At the GFN1-xTB (tight binding) level, ordered Sn$_{0.5}$Ge$_{0.5}$ in #216 shows an energy relative to the P2 phase of 138.0 meV/atom.